Q: What does MACE-MPA-0 (machine-learned potential) give for Mn1 P1 Pd5 (space group No. 123)?
A: The elastic constant C44 is 51.82 GPa, the Poisson's ratio (Hill average) is 0.330, the longitudinal speed of sound in a polycrystal is 4.872 km/s, the transverse speed of sound in a polycrystal is 2.455 km/s and the elastic Debye temperature is 330.6 K.

Q: What does PET-MAD-S 1.6 (machine-learned potential) give for Ba1 Li4 Sb2 (space group No. 166)?
A: The elastic constant C44 is 16.96 GPa, the Poisson's ratio (Hill average) is 0.187, the longitudinal speed of sound in a polycrystal is 3.897 km/s, the transverse speed of sound in a polycrystal is 2.419 km/s and the elastic Debye temperature is 272.3 K.

Task: estimate the MACE-MPA-0 (machine-learned potential) result for Co1 Cu2 Ga2 Pt1 Zr2 (space group No. 115) (remark: doubtful: it relaxed to a cell whose proportions differ from the given one's by over 8%).
Answer: elastic constant C44 52.69 GPa, Poisson's ratio (Hill average) 0.419, longitudinal speed of sound in a polycrystal 4.448 km/s, transverse speed of sound in a polycrystal 1.656 km/s and elastic Debye temperature 225.6 K

Task: estimate the PET-OMat-S (machine-learned potential) result for BaMgZn2 (space group R3m).
Answer: elastic constant C44 6.67 GPa, Poisson's ratio (Hill average) 0.290, longitudinal speed of sound in a polycrystal 3.111 km/s, transverse speed of sound in a polycrystal 1.692 km/s and elastic Debye temperature 184.7 K

Task: estimate the SevenNet-l3i5 (machine-learned potential) result for Ge1 Lu1 Zn1 (space group No. 194) (on the lattice of LaZnGe).
Answer: elastic constant C44 5.52 GPa, Poisson's ratio (Hill average) 0.368, longitudinal speed of sound in a polycrystal 2.760 km/s, transverse speed of sound in a polycrystal 1.262 km/s and elastic Debye temperature 148.0 K

Q: What does SevenNet-l3i5 (machine-learned potential) give for Co3 Ga1 Mg2 (space group No. 166)?
A: The elastic constant C44 is 36.87 GPa, the Poisson's ratio (Hill average) is 0.329, the longitudinal speed of sound in a polycrystal is 5.206 km/s, the transverse speed of sound in a polycrystal is 2.627 km/s and the elastic Debye temperature is 363.6 K.

Q: What does PET-OMat-S (machine-learned potential) give for Fe1 Mn1 Sn2 (space group No. 123) (remark: not the ground state)?
A: The elastic constant C44 is 27.12 GPa, the Poisson's ratio (Hill average) is 0.372, the longitudinal speed of sound in a polycrystal is 4.336 km/s, the transverse speed of sound in a polycrystal is 1.957 km/s and the elastic Debye temperature is 263.5 K.

Q: What does PET-OMat-S (machine-learned potential) give for Fe2 Ru9 Zn1 (space group No. 123)?
A: The elastic constant C44 is 137.9 GPa, the Poisson's ratio (Hill average) is 0.284, the longitudinal speed of sound in a polycrystal is 5.861 km/s, the transverse speed of sound in a polycrystal is 3.221 km/s and the elastic Debye temperature is 450.3 K.

Task: estimate the PET-OMat-S (machine-learned potential) result for Au2 Co1 Ga1 Sc4 (space group No. 166).
Answer: elastic constant C44 25.98 GPa, Poisson's ratio (Hill average) 0.355, longitudinal speed of sound in a polycrystal 4.188 km/s, transverse speed of sound in a polycrystal 1.984 km/s and elastic Debye temperature 250.9 K

Task: estimate the PET-MAD-S 1.6 (machine-learned potential) result for Nb1 S5 V1 (space group No. 129).
Answer: elastic constant C44 10.43 GPa, Poisson's ratio (Hill average) 0.271, longitudinal speed of sound in a polycrystal 4.159 km/s, transverse speed of sound in a polycrystal 2.330 km/s and elastic Debye temperature 262.1 K

Task: estimate the DFT (r2SCAN) result for Co15AgSn4 (space group P4/mmm) (remark: doubtful).
Answer: elastic constant C44 98.89 GPa, Poisson's ratio (Hill average) 0.319, longitudinal speed of sound in a polycrystal 4.868 km/s, transverse speed of sound in a polycrystal 2.510 km/s and elastic Debye temperature 354.2 K

Q: What does PET-OMat-S (machine-learned potential) give for CsZn4P2As (space group P4/mmm)?
A: The elastic constant C44 is 13.75 GPa, the Poisson's ratio (Hill average) is 0.259, the longitudinal speed of sound in a polycrystal is 3.796 km/s, the transverse speed of sound in a polycrystal is 2.166 km/s and the elastic Debye temperature is 252.3 K.

Task: estimate the MACE-MPA-0 (machine-learned potential) result for C1 N1 Si2 Zr4 (space group No. 164).
Answer: elastic constant C44 114.8 GPa, Poisson's ratio (Hill average) 0.255, longitudinal speed of sound in a polycrystal 6.741 km/s, transverse speed of sound in a polycrystal 3.868 km/s and elastic Debye temperature 508.5 K

Task: estimate the MACE-MPA-0+D3(BJ) (machine-learned potential) result for GeBiTe3 (space group R-3).
Answer: elastic constant C44 19.36 GPa and Poisson's ratio (Hill average) 0.282

Task: estimate the PET-OMat-S (machine-learned potential) result for Al4 Co3 Ni1 (space group No. 123).
Answer: elastic constant C44 133.6 GPa, Poisson's ratio (Hill average) 0.298, longitudinal speed of sound in a polycrystal 6.727 km/s, transverse speed of sound in a polycrystal 3.611 km/s and elastic Debye temperature 528.5 K

Task: estimate the MACE-MPA-0 (machine-learned potential) result for Ge1 N2 Ti3 (space group No. 194).
Answer: elastic constant C44 139.2 GPa, Poisson's ratio (Hill average) 0.239, longitudinal speed of sound in a polycrystal 8.082 km/s, transverse speed of sound in a polycrystal 4.731 km/s and elastic Debye temperature 686.2 K

Task: estimate the MACE-MPA-0 (machine-learned potential) result for Ag4Zn3 (space group I4/mmm) (remark: doubtful: it relaxed to a cell whose proportions differ from the given one's by over 8%).
Answer: elastic constant C44 39.38 GPa, Poisson's ratio (Hill average) 0.381, longitudinal speed of sound in a polycrystal 3.382 km/s, transverse speed of sound in a polycrystal 1.485 km/s and elastic Debye temperature 196.1 K

Task: estimate the DFT (r2SCAN) result for Al2 Ni1 Pt1 (space group No. 225).
Answer: elastic constant C44 107.3 GPa and Poisson's ratio (Hill average) 0.375

Q: What does PET-OMat-S (machine-learned potential) give for Ga2 Hf2 Nb1 (space group No. 127) (on the lattice of Ta2NbGa2)?
A: The elastic constant C44 is 128.7 GPa, the Poisson's ratio (Hill average) is 0.297, the longitudinal speed of sound in a polycrystal is 5.238 km/s, the transverse speed of sound in a polycrystal is 2.812 km/s and the elastic Debye temperature is 364.6 K.

Task: estimate the MACE-MPA-0 (machine-learned potential) result for Cd1 Cu1 O4 Zn2 (space group No. 156).
Answer: elastic constant C44 17.25 GPa, Poisson's ratio (Hill average) 0.401, longitudinal speed of sound in a polycrystal 4.991 km/s, transverse speed of sound in a polycrystal 2.028 km/s and elastic Debye temperature 288.7 K

Q: What does MACE-MPA-0 (machine-learned potential) give for La4Tl2O (space group I4/mmm)?
A: The elastic constant C44 is 14.74 GPa, the Poisson's ratio (Hill average) is 0.323, the longitudinal speed of sound in a polycrystal is 3.163 km/s, the transverse speed of sound in a polycrystal is 1.616 km/s and the elastic Debye temperature is 173.9 K.

Q: What does PET-OMat-S (machine-learned potential) give for Ge2 Ir2 Y1 (space group No. 129)?
A: The elastic constant C44 is 44.64 GPa, the Poisson's ratio (Hill average) is 0.368, the longitudinal speed of sound in a polycrystal is 4.412 km/s, the transverse speed of sound in a polycrystal is 2.018 km/s and the elastic Debye temperature is 257.9 K.

Q: What does MACE-MPA-0 (machine-learned potential) give for La1 P2 Y1 (space group No. 166)?
A: The elastic constant C44 is 60.87 GPa, the Poisson's ratio (Hill average) is 0.222, the longitudinal speed of sound in a polycrystal is 5.538 km/s, the transverse speed of sound in a polycrystal is 3.310 km/s and the elastic Debye temperature is 372.4 K.

Q: What does PET-MAD-S 1.6 (machine-learned potential) give for Ge12 Pb3 Si1 (space group No. 160)?
A: The elastic constant C44 is 25.02 GPa, the Poisson's ratio (Hill average) is 0.279, the longitudinal speed of sound in a polycrystal is 3.884 km/s, the transverse speed of sound in a polycrystal is 2.152 km/s and the elastic Debye temperature is 240.1 K.

Q: What does DFT (r2SCAN) give for Ag1 Mg1 Pd1 Zr1 (space group No. 216)?
A: The elastic constant C44 is 41.81 GPa, the Poisson's ratio (Hill average) is 0.370, the longitudinal speed of sound in a polycrystal is 4.593 km/s, the transverse speed of sound in a polycrystal is 2.084 km/s and the elastic Debye temperature is 266.4 K.

Task: estimate the PET-OMat-S (machine-learned potential) result for Fe3CoPdCu (space group P3m1).
Answer: elastic constant C44 44.91 GPa, Poisson's ratio (Hill average) 0.367, longitudinal speed of sound in a polycrystal 5.076 km/s, transverse speed of sound in a polycrystal 2.329 km/s and elastic Debye temperature 337.9 K

Task: estimate the DFT (PBEsol) result for As1 Cs1 Na2 (space group No. 166).
Answer: elastic constant C44 5.47 GPa, Poisson's ratio (Hill average) 0.203, longitudinal speed of sound in a polycrystal 2.842 km/s, transverse speed of sound in a polycrystal 1.734 km/s and elastic Debye temperature 177.1 K

Q: What does SevenNet-l3i5 (machine-learned potential) give for Sb6TeO12 (space group R-3)?
A: The elastic constant C44 is 11.20 GPa, the Poisson's ratio (Hill average) is 0.278, the longitudinal speed of sound in a polycrystal is 2.167 km/s, the transverse speed of sound in a polycrystal is 1.201 km/s and the elastic Debye temperature is 153.6 K.

Task: estimate the DFT (r2SCAN) result for K2BiRuO6 (space group Fm-3m).
Answer: elastic constant C44 33.50 GPa, largest spin moment on one atom 0.800 μB, transverse speed of sound in a polycrystal 3.105 km/s and elastic Debye temperature 414.6 K

Task: estimate the SevenNet-0 (machine-learned potential) result for As1 Ca1 In1 Se1 (space group No. 160).
Answer: elastic constant C44 4.61 GPa and Poisson's ratio (Hill average) 0.388

Task: estimate the BEEF-vdW result for Cu1 Fe3 (space group No. 221) (remark: doubtful).
Answer: elastic constant C44 80.53 GPa, Poisson's ratio (Hill average) 0.397, longitudinal speed of sound in a polycrystal 4.875 km/s, transverse speed of sound in a polycrystal 2.017 km/s and elastic Debye temperature 296.7 K

Q: What does PET-MAD-S 1.6 (machine-learned potential) give for Ba1 Bi1 Cd1 F1 (space group No. 129)?
A: The elastic constant C44 is 19.81 GPa, the Poisson's ratio (Hill average) is 0.293, the longitudinal speed of sound in a polycrystal is 2.815 km/s, the transverse speed of sound in a polycrystal is 1.523 km/s and the elastic Debye temperature is 168.7 K.